With r2SCAN+U, we obtain for trigonal Co2CuLa3O9 (P-3c1) an elastic constant C11 of 256 GPa, an elastic constant C12 of 138 GPa, an elastic constant C13 of 115 GPa, an elastic constant C33 of 297 GPa, an elastic constant C44 of 71.2 GPa and an elastic constant C14 of -15.3 GPa.
Calculations on Sr2PdSn8 (P4/mmm) with r2SCAN meta-GGA yield an elastic constant C11 of 80.4 GPa, an elastic constant C12 of 37.7 GPa, an elastic constant C13 of 36.3 GPa, an elastic constant C33 of 83.0 GPa, an elastic constant C44 of 22.7 GPa and an elastic constant C66 of 29.3 GPa.
With r2SCAN meta-GGA, we obtain for hexagonal C2GeInMn4 (P-6m2) an elastic constant C11 of 255 GPa, an elastic constant C12 of 72.1 GPa, an elastic constant C13 of 86.2 GPa, an elastic constant C33 of 244 GPa and an elastic constant C44 of 97.4 GPa.
Calculations on Sr3OS2 (C2/c) with r2SCAN meta-GGA yield an elastic constant C46 of -0.6 GPa.
Calculations on monoclinic Ge3O8Sr2 (P2_1/c) with r2SCAN meta-GGA yield an elastic constant C11 of 94.6 GPa, an elastic constant C12 of 32.4 GPa, an elastic constant C13 of 51.0 GPa, an elastic constant C22 of 61.6 GPa, an elastic constant C23 of 50.0 GPa and an elastic constant C33 of 132 GPa.
Calculations on CrTiTe4 (C2/m) with r2SCAN+rVV10 yield an elastic constant C44 of 17.6 GPa, an elastic constant C55 of 12.1 GPa, an elastic constant C66 of 21.3 GPa, an elastic constant C15 of -3.4 GPa, an elastic constant C25 of -2.4 GPa and an elastic constant C35 of -7.5 GPa.
With r2SCAN meta-GGA, we obtain for tetragonal BRh2RuSc (P4/mmm) an elastic constant C11 of 449 GPa, an elastic constant C12 of 106 GPa, an elastic constant C13 of 101 GPa, an elastic constant C33 of 456 GPa, an elastic constant C44 of 102 GPa and an elastic constant C66 of 94.7 GPa.
With r2SCAN meta-GGA, we obtain for tetragonal Au3Ba2GeSn4 (P-4m2) an elastic constant C11 of 80.4 GPa, an elastic constant C12 of 46.8 GPa, an elastic constant C13 of 52.9 GPa, an elastic constant C33 of 91.8 GPa, an elastic constant C44 of 24.6 GPa and an elastic constant C66 of 19.9 GPa.
With r2SCAN+rVV10, we obtain for CdSbP (C2) an elastic constant C11 of 78.4 GPa, an elastic constant C12 of 33.3 GPa, an elastic constant C13 of 27.3 GPa, an elastic constant C22 of 78.8 GPa, an elastic constant C23 of 9.1 GPa and an elastic constant C33 of 85.0 GPa.
With r2SCAN meta-GGA, we obtain for monoclinic FeLa4OS6 (Cm) an elastic constant C11 of 108 GPa, an elastic constant C12 of 58.6 GPa, an elastic constant C13 of 42.0 GPa, an elastic constant C22 of 113 GPa, an elastic constant C23 of 44.6 GPa and an elastic constant C33 of 113 GPa.
Calculations on WFe4Pt (F-43m) with r2SCAN meta-GGA yield an elastic constant C11 of 295 GPa, an elastic constant C12 of 160 GPa and an elastic constant C44 of 131 GPa.
With r2SCAN meta-GGA, we obtain for trigonal RhSn4 (P3_121) an elastic constant C11 of 128 GPa, an elastic constant C12 of 56.7 GPa, an elastic constant C13 of 50.8 GPa, an elastic constant C33 of 154 GPa, an elastic constant C44 of 43.4 GPa and an elastic constant C14 of 10.0 GPa.
Calculations on Ti5Sb3P (P63/mcm) with r2SCAN meta-GGA yield an elastic constant C11 of 229 GPa, an elastic constant C12 of 90.0 GPa, an elastic constant C13 of 80.0 GPa, an elastic constant C33 of 160 GPa and an elastic constant C44 of 67.4 GPa.
Calculations on tetragonal Al2CoCuRh2Ti2 (P-4m2) with r2SCAN meta-GGA yield an elastic constant C11 of 311 GPa, an elastic constant C12 of 93.1 GPa, an elastic constant C13 of 148 GPa, an elastic constant C33 of 251 GPa, an elastic constant C44 of 111 GPa and an elastic constant C66 of 54.1 GPa.
Calculations on monoclinic GeLa6P2S3 (C2/m) with r2SCAN+rVV10 yield an elastic constant C44 of 75.4 GPa, an elastic constant C55 of 37.0 GPa, an elastic constant C66 of 34.0 GPa, an elastic constant C15 of 20.7 GPa, an elastic constant C25 of -9.6 GPa and an elastic constant C35 of -6.8 GPa.
With r2SCAN meta-GGA, we obtain for α-zinc borate phosphate an elastic constant C11 of 192 GPa, an elastic constant C12 of 59.9 GPa, an elastic constant C13 of 87.8 GPa, an elastic constant C22 of 169 GPa, an elastic constant C23 of 57.7 GPa and an elastic constant C33 of 166 GPa.
Calculations on Mn2Cu3Au4 (C2/m) with r2SCAN meta-GGA yield an elastic constant C44 of 64.4 GPa, an elastic constant C55 of 37.6 GPa, an elastic constant C66 of 62.5 GPa, an elastic constant C15 of 17.6 GPa, an elastic constant C25 of 0.4 GPa and an elastic constant C35 of -15.8 GPa.
Calculations on hexagonal CrGe3Nd (P6_3/mmc) with r2SCAN meta-GGA yield an elastic constant C11 of 181 GPa, an elastic constant C12 of 66.7 GPa, an elastic constant C13 of 33.8 GPa, an elastic constant C33 of 130 GPa and an elastic constant C44 of 44.3 GPa.
Calculations on hexagonal MoRu7 (P-6m2) with r2SCAN meta-GGA yield an elastic constant C11 of 578 GPa, an elastic constant C12 of 198 GPa, an elastic constant C13 of 190 GPa, an elastic constant C33 of 654 GPa and an elastic constant C44 of 191 GPa.
With r2SCAN+U, we obtain for triclinic MgMn4Nb4O24Ta4 (P1) an elastic constant C45 of -2.0 GPa, an elastic constant C46 of 7.8 GPa and an elastic constant C56 of 2.5 GPa.
Calculations on triclinic Ba4O9Pt3 (P1) with r2SCAN meta-GGA yield an elastic constant C11 of 205 GPa, an elastic constant C12 of 67.3 GPa, an elastic constant C13 of 73.7 GPa, an elastic constant C22 of 154 GPa, an elastic constant C23 of 64.8 GPa and an elastic constant C33 of 148 GPa.
With r2SCAN meta-GGA, we obtain for cubic HfInIrPd (F-43m) an elastic constant C11 of 201 GPa, an elastic constant C12 of 180 GPa and an elastic constant C44 of 83.7 GPa.
Calculations on orthorhombic Au3Ba4Sn (Pmm2) with r2SCAN meta-GGA yield an elastic constant C44 of 14.5 GPa, an elastic constant C55 of 12.2 GPa and an elastic constant C66 of 16.4 GPa.
With r2SCAN+rVV10, we obtain for monoclinic bismuth selenide (P2_1/m) an elastic constant C44 of 17.3 GPa, an elastic constant C55 of 12.8 GPa, an elastic constant C66 of 11.9 GPa, an elastic constant C15 of 0.5 GPa, an elastic constant C25 of 1.7 GPa and an elastic constant C35 of 5.8 GPa.